Simulation summary

| Compound | Space group | Method | Remark | net magnetic moment μ [μB/atom] |
|---|---|---|---|---|
| SrLu2O4 | Fd-3m | r2SCAN meta-GGA | - | 0.0 |
| AlZnSbI | P3̄m1 | r2SCAN+D4 | - | 0.0 |
| CsLiO2 | Cmme | r2SCAN+rVV10 | - | 0.0 |
| CoTh | Cmcm | DFT (PBE) | - | 0.0 |
| AgBaNa₂H₅ | I4/mcm | r2SCAN meta-GGA | - | 0.0 |
| alpha-BeSO₄ | - | r2SCAN meta-GGA | - | 0.0 |
| TiLi₄S₄ | I222 | r2SCAN+rVV10 | - | 0.0 |
| Sn₂Al₅Zr₃ | Cmmm | r2SCAN meta-GGA | - | 0.0 |
| Rh2GaGe2 | P-3m1 | r2SCAN meta-GGA | - | 0.0 |
| Sc₂MgTe₄ | Fd3̄m | r2SCAN+rVV10 | - | 0.0 |
| Sc3RhO6 | R-3 | r2SCAN meta-GGA | - | 0.0 |
| AcBO3 | P21/m | r2SCAN+rVV10 | - | 0.0 |
| Y10Mg11In12O44 | P-1 | r2SCAN meta-GGA | - | 0.0 |
| Ca2NdMg4Ge4 | C2/m | r2SCAN meta-GGA | 4f moments left out | 0.0 |
| InNi₆Ca₂ | I4₁/amd | r2SCAN meta-GGA | - | 0.1 |
| NiCuBa₂N₂ | Pmmm | r2SCAN meta-GGA | - | 0.0 |
| defect pyrochlore AgSbO₃ | - | r2SCAN meta-GGA | - | 0.0 |
| Ru₃ThC | Pm3̄m | r2SCAN meta-GGA | - | 0.0 |
| Pt₃La | I4₁/amd | r2SCAN meta-GGA | - | 0.0 |
| AlSb | - | r2SCAN+rVV10 | - | 0.0 |
| Ti₂K₂As₂H | I4/mmm | r2SCAN+rVV10 | - | 0.0 |
| WIrBiO₆ | P2₁/c | r2SCAN meta-GGA | - | 0.0 |
| ScSF | I4/m | r2SCAN meta-GGA | - | 0.0 |
| AlTlSiS₄ | P2 | r2SCAN meta-GGA | - | 0.0 |
| Zr₆Na₂N₇ | P3̄m1 | r2SCAN+rVV10 | - | 0.0 |
| AcRuGa2 | Cmcm | r2SCAN meta-GGA | - | 0.0 |
| Al₄Li₄Si₄H | R3m | r2SCAN meta-GGA | the magnetic order is undecided | 0.1 |
| Rb₄P₂S₆ | C2/m | r2SCAN meta-GGA | - | 0.0 |
| γ-CuI | F4̄3m | HSE06+D3 | - | 0.0 |
| NiPS | P2₁3 | DFT (PBE) | - | 0.0 |
| phoenicochroite (CrPb₂O₅) | - | r2SCAN+rVV10 | - | 0.0 |
| Pb2UO5 | P2/m | r2SCAN meta-GGA | - | 0.0 |